Simulation summary

With PET-OMAD-S (machine-learned potential), we obtain for Ga2HfY2 (space group P4/mbm, No. 127) a shear modulus (Hill average) of 38.63 GPa, a Young's modulus (Hill average) of 98.21 GPa, an elastic constant C11 of 111.1 GPa, an elastic constant C12 of 60.58 GPa, an elastic constant C13 of 49.60 GPa and an elastic constant C33 of 104.2 GPa.
Calculations on Bi at the Ge position in GeHfO8Ti2 (space group Pmm2, No. 25) (1 out of 4) with r²SCAN+D3(BJ) (remark: doubtful: it includes the strain energy of another functional's geometry) yield a substitution energy of 3.27 eV.
With LDA, we obtain for the (100) surface of Sc3SiN (space group P4/mbm) (9.1 Å film) a work function of 2.40 eV.
With r²SCAN, we obtain for a neutral missing Ge atom (next to 1 Si and 3 Sn) in GeSi2Sn (space group P3m1, No. 156) (supercell size: 36 atoms) (remark: doubtful: the moment doesn't fit the electron count, so bands are partly filled on this k-mesh) a net spin moment of the cell of 0.750 μB and a largest spin moment on one atom of 0.066 μB.
Calculations on an atomically thin sheet of I7Nb3Te (space group P3m1, No. 156) (3-layer) with LDA (remark: doubtful: the gap is so narrow that the bands may be crossed or inverted) yield a computed smallest direct gap of 0.072 eV.
Calculations on Ga at the Sn position in Ir2LaSbSn (space group Cmme, No. 67) (1 out of 6) with PET-OMAD-S (machine-learned potential) yield a substitution energy of -0.22 eV.
With LDA, we obtain for Ir2Ni (space group I4/mmm) a density of states within about 0.4 eV of the Fermi level of 1.290 states/eV per atom.
Calculations on Au3Sr2 (space group Cmcm, No. 63) with PET-OMAD-S (machine-learned potential) yield a formation energy of -0.68 eV/atom.
Calculations on InSb2Zr (space group Amm2, No. 38) with PBEsol yield a formation energy of -0.39 eV/atom.
With r²SCAN-L, we obtain for AlAu3In(100) surface (space group P21/m, No. 11) (slab thickness = 10.8 Å) (remark: doubtful: it includes the strain energy of another functional's geometry) a surface energy of 0.52 J/m2.
Calculations on Ag4AlCo2Cu (space group P4mm, No. 99) with PBEsol (remark: doubtful: the cell and its end members may not have kept one structure) yield an energy of mixing from Co2Cu5Al and Co2Ag5Al in the Pmm2 structure of 40.34 meV/atom.
With r²SCAN+D3(BJ), we obtain for S2Se8Zr5 (space group C2/m, No. 12) a lattice constant a of 13.87 Å, a lattice constant b of 3.764 Å and a lattice constant c of 14.40 Å.
Calculations on PtSi2 (space group Fm-3m) with r²SCAN yield a volume of 16.0 Å³/atom.
Calculations on Bi2Sr3(11-20) surface (space group P-3m1, No. 164) (slab thickness = 8.4 Å) with HSE06 yield a computed smallest direct gap of 0.530 eV.
With HSE06, we obtain for a neutral missing Zr atom in CN2Zr6 (space group P-31m, No. 162) (supercell size: 27 atoms) a density of states within about 0.4 eV of the Fermi level of 0.525 states/eV per atom.
Calculations on As10BaGe7P2 (space group P-1, No. 2) with r²SCAN yield a formation energy of -0.21 eV/atom.
Calculations on CsHgNaTe2(100) surface (space group I-4m2, No. 119) (slab thickness = 7.1 Å) with HISS+SOC yield a computed band gap of 1.26 eV.
Calculations on AlCrF6 (space group R-3, No. 148) with PBEsol yield a volume of 11.4 Å³/atom.
Calculations on Co3Fe4Ni9 (space group P-4m2, No. 115) with PET-OMat-S (machine-learned potential) yield a bulk modulus of 167 GPa.
With r²SCAN+SOC, we obtain for a neutral missing N atom (site 3 of 3) in Hf5N5Ti (space group C2/m, No. 12) (supercell size: 33 atoms) a density of states within about 0.4 eV of the Fermi level of 0.408 states/eV per atom.
With HSE06, we obtain for the (10-10) surface of Zr6SnBi2 (space group P-62m) (20.0 Å film) a work function of 3.61 eV.
Calculations on Ag2AsBa2Sb (space group Amm2, No. 38) with HSE06 yield a computed band gap of 0.38 eV.
With r²SCAN, we obtain for Pb2Zr3O8 (space group C2/m) a bulk modulus of 70 GPa.
Calculations on a film with its surfaces parallel to the (100) planes of NiPPd (thickness ≈ 14 Å, indices referred to the ordered cell, Mn substituted for the outermost Ni) with HSE06 yield a work function of 4.52 eV.
With LDA, we obtain for Be at the Fe position (site 1 of 4) in Fe13Ge3 (space group Pm-3m, No. 221) (1 out of 26) a density of states within about 0.4 eV of the Fermi level of 1.025 states/eV per atom, a spin polarisation near the Fermi level of -22.84 %, a net spin moment of the cell of 49.9 μB and a largest spin moment on one atom of 2.477 μB.
Calculations on Rh at the Al position in Al2MgO4 (space group Cmcm, No. 63) (1 out of 12) with PBEsol yield a substitution energy of 6.21 eV.
Calculations on a neutral missing N atom (3-fold site) in GeN2Sr (space group P21/c, No. 14) (32-atom cell, chemical potentials of the pure elements) with PET-OMat-S (machine-learned potential) yield a formation energy of 1.75 eV.
With r²SCAN+D3(BJ), we obtain for neutral Ti on the Pt site (site 1 of 2) in Pt3Se8Ti (space group P-3m1, No. 164) (36-atom cell, chemical potentials of the pure elements) a formation energy of -1.86 eV.
With LDA+U, we obtain for a neutral missing O atom (4-fold site) in NaO4U (space group R-3m, No. 166) (supercell size: 24 atoms) (remark: doubtful) a density of states within about 0.4 eV of the Fermi level of 0.479 states/eV per atom and a spin polarisation near the Fermi level of -35.38 %.
Calculations on neutral Ti on the Be site (12-fold site) in Be12Ti (space group C2/m, No. 12) (supercell size: 26 atoms) with PBEsol yield a density of states within about 0.4 eV of the Fermi level of 0.230 states/eV per atom.
With PET-OMat-S (machine-learned potential), we obtain for AuCsSe2Te(001) surface (space group C2/c, No. 15) (slab thickness = 10.9 Å) a surface energy of 0.06 J/m2.
With optB88-vdW, we obtain for a neutral Zn interstitial in Mg2Zn4S3Se3 (space group Pm) (24-atom cell, from the pure elements) (remark: doubtful: it includes the strain energy of another functional's geometry) a formation energy of 3.08 eV.